DFT results

Compound & Symmetry & Case & Method & Remark & Result \\
\hline
amorphous InGaZnO$_{4}$ cooled from the melt at 3 K/ps & - & O atom (bonded to 2 In and 2 Zn; 2.75 Å from the defect) at an O vacancy holding one H (charge +1; as H on metal; the missing O was bonded to 3 In; nearest metals In at 1.9 Å, In at 2.2 Å, In at 2.3 Å, Ga at 2.9 Å and Ga at 3.5 Å) & r2SCAN & not checked against measurements; a learned potential made the glass; without the cell's charged background, about 0.2 eV higher per unit of positive charge; with the core hole its sign may differ & initial-state O 1s core-level shift (CLS) from the mean O binding energy in the defect-free film 0.16 eV; initial-state O 1s core-level binding energy shift relative to the same atom in the defect-free structure 0.36 eV \\
SiH$_{3}$OCH(CH$_{2}$N(CH$_{3}$)$_{2}$)(CH$_{3}$)* dissociation to SiH$_{3}$* + dmap* over NiSi(111) (Ni/Si termination) & - & dmap: 1-dimethylamino-2-propoxide & harmonic transition-state theory on optB88-vdW//rev-vdW-DF2 & the same calculation in rev-vdW-DF2 missed its lab check on barriers; the path may rise further; it probably has a faster way to split; only an estimate, as no saddle converged & log10(k$_{f}$/s⁻¹) at 200 °C 5.0; log10(k$_{f}$/s⁻¹) at 300 °C 6.1; log10(k$_{f}$/s⁻¹) at 400 °C 6.8; common logarithm of the rate constant of the back reaction in s⁻¹ per site, at 300 °C and unit coverages -4.1; log10 of the probability of reaction per surface impingement from the gas at 300 °C -1.8 \\
the gas-phase reaction ZrCp2(OtBu)2 → ZrCp2(OH)(OtBu) + Me2C=CH2 & - & - & ωB97M-V//PBE0-D3(BJ) & not checked against measurements & reaction enthalpy at 298 K 74.1 kJ/mol; Δ$_{r}$G (298 K, 1 bar) 18 kJ/mol; Δ$_{r}$G (500 K, 1 bar) -23 kJ/mol; Δ$_{r}$G (700 K, 1 bar) -64 kJ/mol \\
the gas-phase reaction Zn(iPr)2 + HF → Zn(iPr)F + C3H8 & - & - & ωB97M(2)//PBE0-D3(BJ) & not checked against measurements & reaction enthalpy at 298 K -123.7 kJ/mol \\
clean Ru(0001) & - & AlCl3 adsorbed on a full inhibitor layer of butanethiol (bound by BuSH → C4H9S* + ½ H2; 5.7 per nm²), 1.57 nm² periodic slab, gas held at 10 Pa & transition-state theory on rev-vdW-DF2//r2SCAN+rVV10 & not checked against measurements; with estimated vibrations & log10 of the equilibrium fractional coverage by the intact molecule at 250 °C, ignoring reactions -9.6 \\
monoclinic hafnium dioxide & P2$_{1}$/c & $\mathrm{Te_{O}}$, at the O site with 3 Hf neighbors (average distance 2.08 Å), spin moment 1 μB in the +3 charge state and 0 μB in the +2 charge state, with the +3 charge state in a metastable structure & HSE06 & it has rearranged away from the named sites; one charge is never the lowest (negative U) & total mass-weighted distortion ΔQ (+3/+2) 2.43 amu^½ Å; largest atomic displacement between the +3 and +2 charge states 0.25 Å \\
isolated Ni⁰–Lu⁰ atom pair & - & lowest state found, E(AB) − E(A) − E(B) & scalar-relativistic ωB97M-V & not checked against measurements & interatomic potential energy U(r) at r = 0.3 Å 10822.2 eV; interatomic potential energy U(r) at r = 0.35 Å 7145.8 eV; interatomic potential energy U(r) at r = 0.4 Å 4803.7 eV; interatomic potential energy U(r) at r = 0.45 Å 3328.4 eV; interatomic potential energy U(r) at r = 0.5 Å 2373.3 eV; interatomic potential energy U(r) at r = 0.6 Å 1269.7 eV \\
bare Si(100) p(2×2) surface with tilted dimers & - & surface Si atom (bonded to H and 3 Si; 0.3 Å below the adsorbate-free surface's top heavy atom) beside reacted AsH3 (split into AsH2 (on Si) and H (on Si)), coverage 0.85 × 10¹⁴ cm⁻² & PBEsol ΔSCF on r2SCAN+rVV10 geometries & its lab check passed, but had no case like this; other products may be lower & Si 2p3/2 binding energy (referenced to the vacuum level of the adsorbate-free surface, calibrated to one measured line) 104.64 eV; Si 2p3/2 binding energy shift relative to the substrate peak 0.30 eV \\
β-trisilicon tetranitride & P6$_{3}$/m & $\mathrm{N_{Si}}$, charge +2, spin 1/2, about Cs symmetry, nucleus: Si with 4 N at 1.73 to 1.76 Å, 3.34 Å from the atom with the most spin, mean of 2 alike & HSE06 & - & integrated spin magnetization in the atom's Voronoi volume 0.000 electrons \\
an N dangling bond (backed by two Si and one Ga) near the interface of Si3N4 on the polar faces of Al0.25Ga0.75N & - & 1.1 Å into the amorphous Si3N4 from interface 1, the metal face, (0001), of Al0.25Ga0.75N against Si3N4 & HSE06 & one site in one model; this method missed its lab check & isotropic hyperfine coupling constant A$_{iso}$ of the 14N nucleus with the most spin density, charge state 0 39.0 MHz \\
splitting of CF(g) into atomic carbon and atomic fluorine & - & - & CCSD(T)//ωB97X-D3(BJ) & not checked against measurements & bond dissociation energy (BDE) at 0 K 5.60 eV \\
SrPdSn3 & I4mm & r2SCAN structure & r2SCAN + spin-orbit coupling + Boltzmann transport with a constant mean free path & the same calculation in r2SCAN missed its lab check; a component's sign depends on the scattering that is assumed & low-field Hall coefficient R$_{0}$ for H ∥ a at T = 295 K -1.29 ×10⁻¹⁰ m³/C; ordinary Hall coefficient R$_{0}$ in the low-field limit (T = 295 K, H ∥ c, negative for electrons) 2.50 ×10⁻¹⁰ m³/C; orientationally averaged weak-field ordinary Hall coefficient at 295 K -0.027 ×10⁻¹⁰ m³/C \\